* dissociative electron ionisation of an isolated CHF=CH molecule into F⁺, neutral C2H2 and 2 outgoing electrons, parent molecule: 2-fluorovinyl radical: r2SCAN-D4//ωB97X-D3(BJ) (remark: not checked against measurements) thermodynamic energy threshold E_thr at 0 K 19.83 eV
* gas-phase dissociative ionization e⁻ + Te(iPr)F → TeF⁺ + iPr + 2 e⁻: PBE0-D3(BJ)//ωB97X-D3(BJ) (remark: not checked against measurements) thermodynamic energy threshold E_thr at 0 K 11.26 eV
* appearance of Cl⁺ from gaseous SiCl2I2 under electron impact (co-products: SiClI2 + 2 e⁻): CCSD(T)//ωB97X-D3(BJ) (remark: not checked against measurements) thermodynamic energy threshold E_thr at 0 K 17.30 eV
* appearance of Br⁺ from gaseous SiHCl2Br under electron impact (co-products: SiHCl2 + 2 e⁻): B2GP-PLYP-D3(BJ)//ωB97X-D3(BJ) (remark: not checked against measurements) thermodynamic energy threshold E_thr at 0 K 15.59 eV
* the gas-phase dissociative ionization e⁻ + Rh(allyl)(CO)3 → Rh(CO)3 + allyl⁺ + 2 e⁻: r2SCAN-D4//ωB97X-D3(BJ) (remark: not checked against measurements) thermodynamic energy threshold E_thr at 0 K 10.50 eV
* gas-phase dissociative electron attachment e⁻ + GeMe2I → GeMe2 + I⁻: B2GP-PLYP-D3(BJ)//ωB97X-D3(BJ) (remark: not checked against measurements; a structure keeps a stray imaginary mode) thermodynamic energy threshold E_thr at 0 K -0.94 eV
* non-resonant production of the fragment ion pair La⁺ + SH⁻ by electron impact on gaseous La(SH): PBE0-D3(BJ)//ωB97X-D3(BJ) (remark: not checked against measurements; an atom's spin-orbit lowering may be too small) thermodynamic energy threshold E_thr at 0 K 7.12 eV
* the gas-phase dissociative electron attachment e⁻ + iPr-amd → (CH3)2CHNC(CH3)NC(CH3)2⁻ + H, parent molecule: the neutral radical of the N,N'-diisopropylacetamidinato ligand: r2SCAN-D4//ωB97X-D3(BJ) (remark: not checked against measurements) thermodynamic energy threshold E_thr at 0 K 1.52 eV